Computed values

## SnTaNbO6 (space group Cm), +1% biaxial strain in the (001) plane, other dimensions held
r²SCAN results
remark: without LO-TO splitting
highest-frequency Γ mode without LO–TO splitting: 852 cm^-1

## AgCu$_{3}$In$_{2}$ (space group P3m1)
GGA-PBEsol results
remark: without LO-TO splitting
highest-frequency Γ mode without LO–TO splitting: 216 cm^-1

## La$_{2}$Ru$_{2}$GeSi (space group P4mm), P = 2 GPa
r²SCAN results
remark: without LO-TO splitting
highest-frequency Γ mode without LO–TO splitting: 345 cm^-1

## SrCaBr$_{2}$ (space group R$\bar{3}$m), +3% [1$\bar{1}$00] uniaxial strain, lateral dimensions fixed
HSE06 results
remark: without LO-TO splitting
highest-frequency Γ mode without LO–TO splitting: 145 cm^-1